compound & symmetry & system & method & remark & isotropic ²⁹Si hyperfine coupling a [MHz] & axial ²⁹Si hyperfine coupling b (A∥ = a + 2b) [MHz] \\
\hline
diamond cubic Si & Fd3̄m, cubic & substitutional Se atom next to a substitutional Sn atom (SeSi–SnSi), charge +1, spin 1/2, about C3v symmetry, nucleus: Si with 4 Si at 2.35 to 2.36 Å, 3.87 Å from the atom with the most spin, mean of 3 alike & DFT-HSE06 & probably depends on the cell's size; the isotropic part lacks core polarization & -7.79 & -0.59 \\